Simulation summary

| crystal | space group | method | energy of formation [eV per atom] |
|---|---|---|---|
| PtRh6Cr | P4/mmm, tetragonal | DFT-r2SCAN | -0.09 |
| BeNa2Te2 | Ibam, orthorhombic | r2SCAN+rVV10 | -0.83 |
| LaLiNa2I6 | R3, rhombohedral | r2SCAN+rVV10 | -1.52 |
| CrNb2B2 | P4/mbm, tetragonal | DFT-r2SCAN | -0.66 |
| Cu4La3P4F2 | I4/mmm, tetragonal | DFT-r2SCAN | -1.68 |
| FeSrF4 | I4/mcm, tetragonal | r2SCAN+U | -3.34 |
| Zr2MnLi3Se6 | C2/m, monoclinic | DFT-r2SCAN | -1.43 |
| In2La6ON | Fm-3m, cubic | r2SCAN+rVV10 | -1.36 |
| Mn2Si | Pnma, orthorhombic | DFT-r2SCAN | -0.27 |
| Sc4PdGa2Al | R-3m | DFT-r2SCAN | -0.66 |
| Mo2La4O11 | P4_2/n, tetragonal | r2SCAN+U | -3.17 |
| Cs2N2Te | R-3m, rhombohedral | r2SCAN+rVV10 | -0.81 |
| Al3Ga2PtSc3 | P-62m, hexagonal | DFT-r2SCAN | -0.93 |
| VPaCeO6 | P-31c, trigonal | DFT-r2SCAN | -3.37 |
| Zn8Cu3La3 | Immm, orthorhombic | DFT-r2SCAN | -0.28 |
| SrAg2Al | P63/mmc | DFT-r2SCAN | -0.26 |
| CsP4H7 | P1, triclinic | DFT-r2SCAN | -0.13 |
| La2RhPt4Ga3 | P-4m2 | DFT-r2SCAN | -0.96 |
| Cu3ReCl2F6 | C2/m | r2SCAN+rVV10 | -1.59 |
| LiAcPt2Ge2 | P-3m1 | DFT-r2SCAN | -0.92 |
| Mg6ZnGa | I4/mmm | DFT-r2SCAN | -0.04 |
| Na2CeN2 | P-3m1 | r2SCAN+rVV10 | -0.78 |
| IrPdLiF6 | P-31c, trigonal | DFT-r2SCAN | -1.89 |
| Pt2Ba6PI3 | C2/m, monoclinic | r2SCAN+rVV10 | -1.41 |
| BaZrBr6 | C2/m | r2SCAN+rVV10 | -1.90 |
| In3Pd2CoMg3 | P-62m, hexagonal | DFT-r2SCAN | -0.34 |
| Y3SnN | Cmcm | DFT-r2SCAN | -1.17 |
| NaTaO2 | P63/mmc | DFT-r2SCAN | -2.44 |
| NpBa2Cs3O6 | C2/m, monoclinic | DFT-r2SCAN | -2.55 |
| Y | R-3m, rhombohedral | DFT-r2SCAN | 0.02 |
| CuZnO(AsO4) | Pnnm | DFT-r2SCAN | -1.18 |
| HfCuLa2S5 | Cmc2_1, orthorhombic | DFT-r2SCAN | -1.95 |